Simulation summary

When the elementary step CH2C(C)CC(CH)CH2* + * → CH2C(C)CC(CH)CH* + H* on Ru(10-15) is calculated with rev-vdW-DF2, the C-H distance in the transition state (breaking bond) is 1.57 Å, the magnitude of the transition state's imaginary frequency (rigid slab) is 894 cm-1, the net Bader charge on the adsorbate in the transition state is -1.60 e and the zero-point correction to the forward barrier is -0.20 eV.
We ran ωB97M-V//ωB97X-D3(BJ) on the gas-phase dissociation RuOF2⁺ → RuF2⁺ + O (remark: not checked against measurements; unsure, as CCSD(T) disagrees; a ground state's spin is unsure) and found that its dissociation energy at 0 K is 3.41 eV.
When N on O's site in amorphous InGaZnO4 (at an O site originally bonded to Zn at 1.96 Å, In at 2.03 Å, In at 2.08 Å) is calculated with HISS (remark: a learned potential made the glass; not checked against measurements, and a related check on crystals missed; a single hole may be bound too weakly; one site in one model), the transition level below conduction band (+1/0) is 2.06 eV, the transition level below conduction band (0/-1) is 0.40 eV, the transition level above valence band (+1/0) is 1.21 eV and the transition level above valence band (0/-1) is 2.87 eV.
We ran LC-ωPBE-D3(BJ)/SMD//B3LYP-D4 on the aqueous reaction CH3COOH + W(O)2(OH)(OW(O)2(OH)) → W(O)2(OH)(OC(O)(CH3)) + W(O)2(OH)2 (undissociated molecules at 1 mol/L in pure water, no explicit solvent) (remark: checked against only a few measurements) and found that its Gibbs energy of reaction at 25 °C is 36.2 kJ/mol.
When a neutral Fe atom interacting with a neutral Bi atom in vacuum (for the lowest-energy unrestricted determinant found) is calculated with scalar-relativistic ωB97M-V (remark: unlike r2SCAN's), the net number of unpaired spins (0.4 Å apart) is 1, the net number of unpaired spins (0.7 Å apart) is 1, the net number of unpaired spins (0.9 Å apart) is 1, the net number of unpaired spins (1.3 Å apart) is 3, the net number of unpaired spins (2 Å apart) is 1 and the net number of unpaired spins (2.2 Å apart) is 1.
When InP (F-43m) with Si on 3.12% of the In sites (6.1×10²⁰ cm⁻³) (periodic array of neutral dopants, at the undoped r2SCAN+rVV10 lattice, no spin-orbit coupling) is calculated with TASK on r2SCAN geometries (remark: not checked against measurements), the dopant scattering potential for electrons (rms matrix element times cell volume, between states 0.93 Å⁻¹ apart and 0.90 eV from the band edge) is 210 eV Å³.
We ran PBEsol on HSE06 geometries on a W dopant on a Hf site in baddeleyite-type HfO2 (charge -2, spin 1, about C1 symmetry, nucleus: Hf with 7 O at 2.04 to 2.25 Å, 3.45 Å from the atom with the most spin) (remark: hardly checked against measurements for such a metal; this charge is never the stable one; the isotropic part lacks core polarization) and found that its isotropic ¹⁷⁷Hf hyperfine coupling a is 15.7 MHz and its axial ¹⁷⁷Hf hyperfine coupling b (A∥ = a + 2b) is 0.30 MHz.
We ran ωB97X-D3(BJ) on gaseous IrCl(NH2)⁺ (triplet, cation of: amidochloroiridium) and found that its zero-point energy is 0.744 eV, its lowest harmonic wavenumber is 93 cm-1 and its highest harmonic wavenumber is 3567 cm-1.
We ran r2SCAN+rVV10 with PBEsol's Born charges and ε∞ on perovskite-structured NdAlO3 (unstressed R-3c cell, pseudocubic setting a ≤ b ≤ c, monodomain, constant strain, 0 K) (remark: functionals give different space groups) and found that its lowest principal static permittivity is 20.0, its middle principal static permittivity is 20.0 and its highest principal static permittivity is 28.9.
When O-atom loss on electron ionization of gaseous SeOF (products: SeF⁺ + O + 2 e⁻) is calculated with CCSD(T)//ωB97X-D3(BJ) (remark: not checked against measurements), the thermochemical threshold energy at 0 K is 14.11 eV.
We ran optB88-vdW//r2SCAN+rVV10 on an inhibitor layer of pyrrole (bound by pyrrole → C4H4N* + ½ H2) on clean Cu(111) (cell footprint 1.48 nm²) (remark: r2SCAN+rVV10 missed its lab check on layers' densities and losses) and found that its reaction energy per added molecule (from 0 to 0.7 per nm²) is -0.16 eV, its reaction energy per added molecule (from 0.7 to 1.3 per nm²) is -0.17 eV, its reaction energy per added molecule (from 1.3 to 2 per nm²) is -0.17 eV, its reaction energy per added molecule (from 2 to 2.7 per nm²) is -0.11 eV and its reaction energy per added molecule (from 2.7 to 3.4 per nm²) is -0.29 eV.
When the reaction Si3H8(g) → Si2H5* + SiH3* (dissociative adsorption) at the two atoms of the upper terrace's last dimer (bare Si and bare Si) on stepped silicon (001)-(2×1) surface, rebonded SB edge structure, all other surface sites capped by H (cell cross-section 4.73 nm² parallel to the surface) is calculated with HSE06-D3(BJ)//r2SCAN+rVV10 (remark: not checked against measurements), the adsorption energy before reaction (negative if bound) is -0.70 eV and the reaction energy (from the separated reactants to the product) is -2.86 eV.
When the reaction OH(surface) + HBr(g) → Br(surface) + H2O(g) on hydroxylated bixbyite In2O3 (111) surface, bridging OH density 3.4 nm⁻², following replacement of 3.4 OH nm⁻² by Br (simulation cell with a 1.78 nm² cross-section parallel to the surface) is calculated with rev-vdW-DF2//r2SCAN+rVV10 (remark: not checked against measurements), the mean reaction energy (from zero up to this coverage) is -0.79 eV and the mean reaction energy (from 2.3 per nm² up to this coverage) is -0.38 eV.
When the reaction O-H* + PH2(tBu) → O-PH(tBu)* + H2 (PH2(tBu) = (tert-butyl)phosphine) on amorphous Al2O3 with 7.2 OH per nm² (1.11 nm² cell) is calculated with r2SCAN+rVV10 (remark: one patch of a glass that a learned potential made; the slab has a lower form), the Bader charge of the reacting O atom at the transition state is -1.46 e and the Bader charge of the reacting P atom at the transition state is 1.41 e.
When the reaction Mo(NMe2)4 → C8H23MoN4* + H* (by C-H scission, on the surface's metal atoms; Mo(NMe2)4 = tetrakis(dimethylamido)molybdenum) at a full inhibitor layer of bis(dimethylamino)dimethylsilane (bound by SiMe2(NMe2)2 → SiC4H12N* + C2H6N*; 1.1 per nm²), less one molecule per cell, on clean (100) surface of TiN (surface cell area 1.78 nm², p = 10 Pa) is calculated with transition-state theory on r2SCAN+rVV10 (remark: not checked against measurements; with estimated vibrations), the Arrhenius activation energy of the reaction from the adsorbed state (250 °C) is 2.38 eV, the log10 of the prefactor of the reaction from the adsorbed state in s⁻¹ (250 °C) is 13.1, the log10 of the rate constant of the reaction from the adsorbed state in s⁻¹ (250 °C) is -9.9, the log10 of the reverse rate constant in s⁻¹ (250 °C) is -5.8 and the log10 of the reaction probability per collision (250 °C) is -2.8.
When the vacancy V_W in free-standing ML 2H-WSe2 (2% tensile biaxial strain) is calculated with DFT-HSE06 (remark: not checked against measurements), the formation energy when neutral (from bcc W) is 5.74 eV, the formation energy when neutral (W-rich) is 5.74 eV and the formation energy when neutral (Se-rich) is 3.83 eV.
We ran DFT-r2SCAN on an O atom (bonded to 2 In, 1 Ga and 1 Zn; 3.31 Å from the defect) at an O vacancy (charge 0; the missing O was bonded to 2 In, 1 Ga and 1 Zn; nearest metals In at 1.4 Å, Ga at 1.6 Å, In at 2.5 Å, Zn at 2.6 Å and Ga at 3.7 Å) in amorphous mixed oxide of indium, gallium and zinc in the atomic proportions 1:3:2 (remark: not checked against measurements; a learned potential made the glass; with the core hole its sign may differ) and found that its initial-state O 1s binding-energy shift (relative to its element's mean in the defect-free film) is 0.06 eV and its initial-state O 1s binding-energy shift (relative to the same atom without the defect) is -0.20 eV.
When a vacancy of N in beta-Si3N4 (P63/m) (charge +2, spin 1/2, on the N site with 3 Si at a mean 1.73 Å, about Cs symmetry, nucleus: Si with 3 N at 1.68 Å, 3.49 Å from the atom with the most spin) is calculated with DFT-HSE06 (remark: this charge is never the stable one), the net spin on the atom (in its Voronoi cell) is 0.207 electrons, the net s spin on the atom (in its PAW sphere) is 0.010 electrons, the net p spin on the atom (in its PAW sphere) is 0.035 electrons and the net d spin on the atom (in its PAW sphere) is 0.011 electrons.
When one impact of a neutral 15 eV He atom on bare W(100) (incident along the normal, on a line that passes 1.27 Å from W at the top and 1.01 Å from W 1.5 Å below the top, slab at 0 K, at the moment of the greatest force on the projectile) is calculated with r2SCAN+rVV10 on r2SCAN geometries (remark: not checked against measurements; one trajectory, not a mean), the potential energy (relative to the slab at rest and the projectile far away) is 13.38 eV.
We ran PBE0-D3(BJ)//ωB97X-D3(BJ) on the gas-phase DI process e⁻ + Mo(C4H6)(CO)4 → 2e⁻ + Mo(C4H6)(CO)3⁺ + CO (ligand: butadiene) (remark: not checked against measurements) and found that its thermochemical threshold energy at 0 K is 8.90 eV.
When S on a lattice site adjacent to a monovacancy in diamond-cubic Ge (at the measured lattice, charge -2, atom: Ge with 1 S at 2.41 Å and 3 Ge at 2.45 to 2.48 Å, 2.4 Å from the defect) is calculated with r2SCAN ΔSCF (remark: such values missed their lab check; one k-point can split like atoms by about 0.3 eV; less sure, as charge may have moved towards the hole), the core-level Ge 2p binding-energy shift (relative to the perfect crystal) is 0.32 eV and the final-state (screening) part of the Ge 2p shift (relative to the perfect crystal) is 0.04 eV.
When the etch step (*O)2SiF(OH) + HF(g) → (*O)2SiF2 + H2O(g) (HF replacing OH) on amorphous SiO2 with 4.1 OH per nm² (at a site where one Si atom starts bonded to F at 1.59, O at 1.59, O at 1.61, O at 1.63 Å, 1.45 nm² cell) is calculated with ωB97M-V//r2SCAN+rVV10 with a CCSD(T) cluster correction (remark: not checked against measurements; one patch of a glass that a learned potential made; one site of one small amorphous model; the reference surface relaxed to a lower form; the surface is metastable, as it has a lower form), the adsorption energy before reaction (negative if bound) is -0.45 eV, the reaction energy (from the separated reactants to the separated products) is -0.28 eV, the reaction energy (from the separated reactants to the adsorbed products, before desorption) is -0.59 eV and the desorption energy of the gaseous product is 0.31 eV.
When SiI3OCH(CH2N(CH3)2)(CH3)* → SiI2OCH(CH2N(CH3)2)(CH3)* + I* on the Ni/Si-terminated NiSi(111) surface is calculated with harmonic transition-state theory on optB88-vdW//rev-vdW-DF2 (remark: the same calculation in rev-vdW-DF2 missed its lab check on barriers; it probably has a faster way to split), the log10 of the forward rate constant in s⁻¹ (200 °C) is 10.5, the log10 of the forward rate constant in s⁻¹ (300 °C) is 10.9, the log10 of the forward rate constant in s⁻¹ (400 °C) is 11.2, the log10 of the backward rate constant in s⁻¹ (300 °C, per site at unit coverages) is -1.9 and the log10 of the reaction probability per collision from the gas (300 °C) is 0.0.
We ran DD-PBE0 on substitutional N at the O site in a-InGaZnO with In:Ga:Zn = 10:1:1 (O site, pre-defect bonds to In of 2.01/2.12/2.14 Å, EF = EC, vs. ½N2 and ½O2) (remark: a learned potential made the glass; not checked against measurements, and a related check on crystals missed; one site in one model) and found that its formation energy (charge +1) is 5.55 eV and its formation energy (charge -1) is 4.13 eV.
We ran transition-state theory on CCSD(T)//ωB97M-V on the gas-phase reaction BiH2(iPr) → BiH3 + propene (remark: not checked against measurements) and found that its log10 of the high-pressure rate constant in s⁻¹ (200 °C) is -9.8, its log10 of the high-pressure rate constant in s⁻¹ (300 °C) is -5.6 and its log10 of the high-pressure rate constant in s⁻¹ (400 °C) is -2.7.
We ran B3LYP-D4/C-PCM on the second intermediate in the aqueous cleavage of the Sn-O bond of Sn(OH)3-OGa(OH)2(H2O) (a cluster model of an oxide of In, Ga, Zn or Sn, such as IGZO or ITO) by oxalic acid (3 further explicit waters, etchant at 1 mol/L, a path on which the metal first binds the new group; at this point: with the bond whole and a new group other than water on the metal) and found that its Sn-O distance (bond to the leaving group) is 2.116 Å.
We ran ωB97M-V//ωB97X-D3(BJ) on the gas-phase dissociation HfEtCl2⁺ (rearranged) → HfEtCl⁺ (rearranged) + Cl (remark: not checked against measurements) and found that its dissociation energy at 0 K is 5.11 eV.
We ran scalar-relativistic ωB97M-V on an isolated pair of neutral Na and Rb atoms (lowest electronic state found, spin-unrestricted) (remark: unlike r2SCAN's) and found that its net number of unpaired spins (0.8 Å apart) is 0.00.
We ran DFT-r2SCAN on Sb-doped SiGe (F-43m, 2.2×10²⁰ cm⁻³, 0.926% of Ge sites substituted) (ordered alloy supercell, periodic charge-neutral doping, pristine r2SCAN lattice constants, SOC not included) (remark: not checked against measurements) and found that its Fermi level above the conduction band edge (undoped host with as many electrons in rigid bands) is 0.105 eV and its density of states at the Fermi level (undoped host with as many electrons in rigid bands) is 3.1e+21 per eV per cm³.
When gaseous SnMeBr2 (name: dibromo(methyl)tin) is calculated with ωB97X-D3(BJ), the Hirshfeld charge on the Sn atom is 0.41 e, the Hirshfeld charge on the methyl ligand is -0.04 e, the Hirshfeld charge on each Br atom is -0.18 e, the Hirshfeld spin population on the Sn atom is 0.59, the Hirshfeld spin population on the methyl ligand is 0.18 and the Hirshfeld spin population on each Br atom is 0.12.
We ran ωB97M-V without VV10//ωB97X-D3(BJ) on gaseous Ti(SiH3)(OMe)3 (name: trimethoxo(silyl)titanium) and found that its dipole moment is 3.16 D.
We ran r2SCAN+rVV10 on a freestanding ZrO2 membrane with (001) faces and 8 cation layers, derived from the polar oIII polymorph (Pca2_1) (polar axis [001], 2 H2O added to each side of the 27 Å² surface cell, positive and negative refer to the as-cut polarization) (remark: not checked against measurements; the film left that phase as it relaxed, and what it became depends on the search) and found that its excess energy per surface area (mean of both faces, relative to the crystal and free H2O at 0 K) is -0.074 J/m² and its energy relative to the bulk monoclinic (P21/c) phase and free H2O at 0 K is 19.2 meV per cation.